Ba3Al2Te6 in C2/c by r2SCAN+rVV10 with independent particles and HSE06's gap, where absorption reaches 1 per μm (remark: 0.32 eV above the gap) -> photon energy at which the absorption coefficient reaches 1 μm⁻¹ 2.81 eV
ZnAlSbS in R3m by r2SCAN+rVV10 with independent particles and HSE06's gap, where absorption reaches 1 per μm (remark: 1.36 eV above the gap) -> photon energy at which the absorption coefficient reaches 1 μm⁻¹ 2.02 eV
indium(I) iodide in No. 63 by r2SCAN+rVV10 with independent particles and HSE06's gap, where absorption reaches 1 per μm (remark: by direct transitions alone, 0.25 eV above the indirect gap) -> photon energy at which the absorption coefficient reaches 1 μm⁻¹ 1.66 eV
NaAlO2 in Fd-3m, gap: own, wavelength: 800, thickness: 500 by r2SCAN with independent particles and r2SCAN's gap, where absorption reaches 1 per μm -> photon energy at which the absorption coefficient reaches 1 μm⁻¹ 3.47 eV
monoclinic gallium telluride, gap: HSE06, wavelength: 589, thickness: 500 by r2SCAN+rVV10 with independent particles and HSE06's gap, where absorption reaches 1 per μm (remark: by direct transitions alone, 0.30 eV above the indirect gap) -> photon energy at which the absorption coefficient reaches 1 μm⁻¹ 1.98 eV
Ca$_2$ZnN$_2$ in No. 139 by r2SCAN with independent particles and HSE06's gap, where absorption reaches 1 per μm (remark: by direct transitions alone, 0.96 eV above the indirect gap) -> photon energy at which the absorption coefficient reaches 1 μm⁻¹ 2.61 eV
K$_3$TaSe$_4$ in No. 217 by r2SCAN with independent particles and HSE06's gap, where absorption reaches 1 per μm -> photon energy at which the absorption coefficient reaches 1 μm⁻¹ 2.84 eV
GaTeCl in No. 1 by an independent-particle absorption spectrum (r2SCAN+D4, shifted to HSE06's gap) (remark: by direct transitions alone, 0.22 eV above the indirect gap) -> photon energy at which the absorption coefficient reaches 1 μm⁻¹ 3.58 eV